Simulation summary

When TiSrKBr₆ (space group No. 9) is calculated with r²SCAN+U+rVV10, the net spin moment is 0.11 μB per atom. When Ga₅MnHf (space group No. 123) is calculated with r2SCAN meta-GGA, the net spin moment is 0.00 μB per atom.